At the r²SCAN level, the tetragonal LiAl(CN$_2$)$_2$ (211) surface (I$\bar{4}$2d) shows a γ$_{surf}$ of 0.56 J/m^2.

At the PBEsol level, the rhombohedral Ca$_2$Pt$_3$In (01$\bar{1}$2) surface (R$\bar{3}$m) shows a γ$_{surf}$ of 1.17 J/m^2.

At the r²SCAN level, the (221) surface of Ta2BeB2 (P4/mbm) shows a γ$_{surf}$ of 3.10 J/m^2.

According to r²SCAN, the monoclinic LiGaGe$_2$N$_4$ (010) surface (Pc) has a γ$_{surf}$ of 1.77 J/m^2.

At the r²SCAN+rVV10 level, the (11-1) surface of SiPF7 (P1) shows a γ$_{surf}$ of 0.11 J/m^2.

According to r²SCAN+rVV10, the monoclinic Tl$_5$SrTiVS$_8$ (30$\bar{2}$) surface (P2$_1$) (remark: perhaps lowered by a distortion) has a γ$_{surf}$ of 0.36 J/m^2.

At the r²SCAN level, the (10-17) surface of Cu3H2 (R-3c) shows a γ$_{surf}$ of 0.05 J/m^2.

According to r²SCAN+rVV10, the monoclinic Zn(C$_2$H$_3$O$_2$)$_2$·2H$_2$O (201) surface (C2/c) has a γ$_{surf}$ of 0.20 J/m^2.

At the r²SCAN+rVV10 level, the C40 TaSi$_2$ (11$\bar{2}$1) surface (P6$_2$22) shows a γ$_{surf}$ of 2.37 J/m^2.

At the r²SCAN+rVV10 level, the (100) surface of FeSeS (P213) (no spin) shows a γ$_{surf}$ of 1.31 J/m^2.

At the r²SCAN level, the (113) surface of LiAg6Au (P4/mmm) shows a γ$_{surf}$ of 0.95 J/m^2.

At the r²SCAN level, the rhombohedral NaScS$_2$ (10$\bar{1}$7) surface (R$\bar{3}$m) shows a γ$_{surf}$ of 0.56 J/m^2.